single C atom inserted into amorphous Ta2N, in a single cell, at the most stable site, nearest Ta atoms at 2.15, 2.16, 2.18, 2.22, 2.25, 2.30 Å by DFT-r2SCAN (remark: a most stable site has a host atom moved to another place, and a lower one may have been missed; a learned potential made the glass) => ω_min of the three C vibrational modes in the frozen-host approximation 515 cm⁻¹, second-highest of the three vibrational frequencies of C in the frozen host 648 cm⁻¹, highest of the three normal-mode frequencies of carbon in a rigid host 697 cm⁻¹